Calculated properties

Calculations on Ra3Ba [Pm-3m] with DFT-PBEsol yield a ρ_calc of 5.36 g/cm3 and a DOS at the Fermi level of 1.30 per eV per atom.

With r²SCAN+rVV10, we obtain for LiMnAuTe2 [P3m1] a conduction-band density of states effective mass of 0.43 m₀, a lightest principal electron mass of 0.52 m₀, a heaviest principal electron mass of 0.61 m₀, an energy separation to the next conduction band at the CBM of 0.14 eV, a valence-band DOS effective mass of 1.22 m₀ and a minimum eigenvalue of the hole effective-mass tensor of 0.51 m₀.

With DFT-r2SCAN, we obtain for BaGaSn [P63mc] an atomic volume of 31.9 Å^3/atom.

Calculations on LiTi5N6 [C2/m] with r²SCAN, for the best-conducting or the mean polarisation (remark: above a zero of ε1 at 2.06 eV that is too damped to count) yield a lowest plasmon excitation energy (polarization-averaged or polarized along the best-conducting direction) of 12.45 eV.